Calculated properties

AlB3As4 in R3m, at 4 gigapascals
functional: DFT-r2SCAN
remark: without LO-TO splitting
highest zone-center phonon frequency: 706 cm-1